Na₆Te₅ (R3̄m) / DFT (r2SCAN) / formation energy from the elements -0.90 eV atom⁻¹